First-principles data

GGA-PBEsol predicts that BaCaSr₂Te₄ (P2/m) has a formation energy of -1.7 eV/atom.

RPA@r²SCAN gives GeHfNbTi (P4mm) a formation energy of -0.3 eV/atom.

GGA-PBEsol gives Ba₃NiO₄ (R-3c) a formation energy of -2.2 eV/atom.

GGA-PBEsol gives BrF₆K (R-3m) a formation energy of -1.6 eV/atom.

r²SCAN+rVV10 gives Ru4PtNi (P3m1) a formation energy of 0.1 eV/atom.

GGA-PBEsol predicts that CuSbSn (F-43m) has a formation energy of 0.0 eV/atom.

PET-OMat-S (machine-learned potential) gives S₂Se (R-3m) (remark: doubtful: it includes the strain energy of another functional's geometry) a formation energy of 0.3 eV/atom.

DFT-LDA predicts that MgHg5Se6 (R3) (remark: doubtful: it includes the strain energy of another functional's geometry) has a formation energy of -0.4 eV/atom.

MACE-MPA-0 (machine-learned potential) predicts that Mn₂NiZn₃ (P4/mmm) has a formation energy of -0.1 eV/atom.

rev-vdW-DF2 gives MoSe₁₀Ta₄ (R3m) (remark: doubtful: it includes the strain energy of another functional's geometry) a formation energy of -0.8 eV/atom.

r²SCAN gives Sc5Bi4Se (Immm) a formation energy of -1.0 eV/atom.

r²SCAN gives Ba₂BiSe₆Ti (R-3) a formation energy of -1.3 eV/atom.